Computed values

tetragonal Ru2Rh2NiAl5 (110) [P4mm, No. 99], slab thickness = 4.2 Å by PBEsol → DOS within ~0.2 eV of E_F 0.887 states/eV per atom